band alignment in G0W0 (on r²SCAN's bands) run on (0001) rhombohedral Pb3Bi2Te6 surface (R-3m) finished: IP (G0W0) = 5.71 eV, one-shot GW electron affinity at the most stable facet = 4.62 eV
band alignment in G0W0 (on r²SCAN's bands) run on (3 1 2) tetragonal Zn4BeS5 surface (I-4), against: water finished: IP (G0W0) = 7.46 eV, depth of the G₀W₀ valence band maximum below the water oxidation level at pH 7 = 2.20 eV
band alignment in G0W0 (on r²SCAN's bands) run on (1 0 2) tetragonal ZnIn2SnP4 surface (I-42m) finished: IP (G0W0) = 5.94 eV, EA (G0W0) = 4.41 eV
band alignment in G0W0 (on r²SCAN's bands) run on (1 0 1) tetragonal Ga2SiTe surface (I-42d) finished: IP (G0W0) = 5.33 eV, EA (G0W0) = 3.76 eV
band alignment in G0W0 (on r²SCAN's bands) run on (0 1 0) orthorhombic Pr(CN2)F surface (Cmcm), atoms: as cut (remark: 4f levels left out) finished: IP (G0W0) = 8.96 eV, EA (G0W0) = 3.82 eV
band alignment in G0W0 (on r²SCAN's bands) run on (0 0 1) monoclinic BiS2 surface (C2/m) finished: IP (G0W0) = 5.74 eV, EA (G0W0) = 4.01 eV
band alignment in G0W0 (on r²SCAN's bands) run on (1 3 2) tetragonal CdBe4Te5 surface (I-4) finished: IP (G0W0) = 6.40 eV, one-shot GW electron affinity at the most stable facet = 3.06 eV
band alignment in G0W0 (on r²SCAN's bands) run on (1 -1 1) triclinic Na4WO5 surface (P-1) (remark: about 1.0 eV less on a face of like energy) finished: IP (G0W0) = 6.36 eV, one-shot GW electron affinity at the most stable facet = 0.38 eV